First-principles data

rev-vdW-DF2 predicts that MoO(NH₃)Cl* dissociation to MoOCl* + NH₃* on β-Mo₂N(001) (Mo/N termination) (remark: this method puts whole depositions too far uphill; the program warned about an electronic state) has a reaction energy relative to isolated adsorbed species, without coadsorbate interactions of -0.20 eV.

r2SCAN+rVV10//rev-vdW-DF2 gives *CHCHCHCHCCHC + *O → *CCHCHCHCCHC + *OH on Ru(101̄1) (remark: not checked against measurements) a reaction energy relative to isolated adsorbed species, without coadsorbate interactions of -0.19 eV.

optB88-vdW//rev-vdW-DF2 gives breaking of the N–O bond of surface-bound NO, giving N* and O*, on Mo(110) predosed to 10.7 O per nm² (cell cross-section 1.12 nm^2) (remark: not checked against measurements; the layer rearranges into a higher form than its reference, and a lower one may exist; the layer has a lower arrangement that the search missed) a reaction energy relative to isolated adsorbed species, without coadsorbate interactions of -3.14 eV.

RPBE//rev-vdW-DF2 gives cyclo[C(CH)CHCHCHCH]* → cyclo[C(C)CHCHCHCH]* + H* on Ir(111) (remark: not checked against measurements) a reaction energy relative to isolated adsorbed species, without coadsorbate interactions of 0.07 eV.

ωB97M-V//r2SCAN+rVV10 predicts that the reaction N-H* + MoCp2H2 → N-MoH(C5H5)2* + H2 (MoCp2H2 = bis(cyclopentadienyl)dihydridomolybdenum) on amorphous Si₃N₄ with surface densities of 4.3 NH₂ and 4.3 NH per nm² (simulation cell cross-section 1.16 nm²) (remark: not checked against measurements; its edge-sharing tetrahedra may be unusually reactive; one patch of a glass that a learned potential made; the slab has a lower form) has a reaction energy with the products still adsorbed, referenced to the separated reactants of -0.05 eV, a reaction energy including product desorption, relative to the separated reactants of 0.09 eV, a ΔE, separated reactants → separated products, annealed surface of -0.08 eV and a desorption energy of the gaseous by-product of 0.14 eV.

optB88-vdW//r2SCAN+rVV10 gives the reaction HfCl4 → HfCl4* (between the inhibitors) at a full inhibitor layer of ethanol (bound by EtOH → C2H5O* + ½ H2; 6.7 per nm²), less one molecule per cell, on bare TiN(100) surface (simulation cell cross-section 1.78 nm²) (remark: not checked against measurements) a reaction energy with the products still adsorbed, referenced to the separated reactants of -1.59 eV.

r2SCAN+rVV10//rev-vdW-DF2 predicts that the reaction SiClF3* → SiClF2* + F* on Si-terminated tetragonal MoSi2(112) (remark: not checked against measurements) has a reaction energy relative to isolated adsorbed species, without coadsorbate interactions of -1.08 eV.

r2SCAN+rVV10 predicts that the reaction [C3H4F3S]* + MoCl5 → Cl* + [C3H4F3S]MoCl4 at a full inhibitor layer of CF3C2H4SH (bound by CF3C2H4SH + OH* → C3H4SF3* + H2O; 2.7 per nm²), less one molecule per cell, on amorphous Al₂O₃ film surface with an areal OH density of 7.2/nm² (simulation cell cross-section 1.11 nm²) (remark: not checked against measurements; one patch of a glass that a learned potential made; the slab has a lower form) has a reaction energy including product desorption, relative to the separated reactants of -0.60 eV.

ωB97M-V//r2SCAN+rVV10 with a CCSD(T) cluster correction gives the reaction O-H* + SiH3Cl → O-SiH3* + HCl on amorphous SiO₂ film surface with an areal OH density of 4.1/nm² (simulation cell cross-section 1.45 nm²) (remark: not checked against measurements; one patch of a glass that a learned potential made; the reference surface relaxed to a lower form; the slab has a lower form) a reaction energy with the products still adsorbed, referenced to the separated reactants of -0.52 eV, a reaction energy including product desorption, relative to the separated reactants of -0.19 eV and a desorption energy of the gaseous by-product of 0.34 eV.

optB88-vdW//rev-vdW-DF2 predicts that the surface reaction Al(N(CH₃)₂)2Br(ads) → Al(N(CH₃)₂)Br(ads) + N(CH₃)₂(ads) on Al₃Ta(110) with Al termination (remark: this method puts whole depositions too far uphill) has a reaction energy relative to isolated adsorbed species, without coadsorbate interactions of 0.39 eV.

optB88-vdW//rev-vdW-DF2 predicts that the loss of one H atom from adsorbed W(OH) to the W(110) surface, leaving WO* and H* (remark: this method puts whole depositions too far uphill) has a reaction energy relative to isolated adsorbed species, without coadsorbate interactions of -0.61 eV.

HSE06-D3(BJ)//r2SCAN+rVV10 predicts that the reaction O-H* + APTES → O-Si(OEt)2(C3H8N)* + EtOH (APTES = (3-aminopropyl)triethoxysilane) on amorphous HfO₂ film surface with an areal OH density of 6.7/nm² (simulation cell cross-section 1.19 nm²) (remark: not checked against measurements; one patch of a glass that a learned potential made) has a reaction energy with the products still adsorbed, referenced to the separated reactants of -2.48 eV, a reaction energy including product desorption, relative to the separated reactants of -1.82 eV and a desorption energy of the gaseous by-product of 0.66 eV.

rev-vdW-DF2 predicts that cyclo[CH₂CH₂CH₂CH₂CH](ads) → cyclo[CH₂CH₂CH₂CHCH](ads) + H(ads) on the Al-terminated (001) surface of θ-CuAl₂ (remark: not checked against measurements) has a reaction energy relative to isolated adsorbed species, without coadsorbate interactions of 0.13 eV.

r2SCAN+rVV10 gives the reaction Si-C + HF → Si-F + H-C of one molecule with one Si-C bond in organosilicate glass (SiCOH) with CH2 as a quarter of its bridges (modelled as Si32C16O48H32) (at one 1.85 Å bond picked for a low transition state, with the attacked Si bonded to 2 O and 2 C, and the leaving C to 2 H and 2 Si at angles of 107°, 108° and 120° to the bond) (remark: this method missed its lab check on reaction energies; the glass is a bond-switching model) a ΔEr with respect to the isolated gas molecule and the empty glass host (exothermic if < 0) of -1.59 eV.

optB88-vdW//r2SCAN+rVV10 predicts that the reaction Si-H* + AsH3 → Si-AsH2* + H2 on Si(100)-(2×1), with one H on each dimer atom (1.18 nm² cell) (remark: not checked against measurements) has a reaction energy with the products still adsorbed, referenced to the separated reactants of -0.52 eV, a reaction energy including product desorption, relative to the separated reactants of -0.48 eV and a desorption energy of the gaseous by-product of 0.04 eV.

rev-vdW-DF2 gives the decomposition of surface-bound H₂O to surface-bound OH and H on Rh(111) with 7.9 coadsorbed O atoms per nm² (cell cross-section 1.01 nm^2) (remark: not checked against measurements; the layer rearranges into a higher form than its reference, and a lower one may exist; the search may have missed a lower arrangement of the layer) a reaction energy relative to isolated adsorbed species, without coadsorbate interactions of 1.01 eV.